- W in Im-3m, free-standing 2.92 nm thick (110) film, 13 atomic layers, 300 K, current along [001]: r²SCAN (remark: not checked against measurements) conductance per unit width in the ballistic limit (Fermi energy shifted by -0.2 eV) 34.7 G₀/nm, conductance per unit width in the ballistic limit (Fermi energy shifted by -0.1 eV) 34.8 G₀/nm, conductance per unit width in the ballistic limit (Fermi energy shifted by +0.1 eV) 38.9 G₀/nm, conductance per unit width in the ballistic limit (Fermi energy shifted by +0.2 eV) 42.4 G₀/nm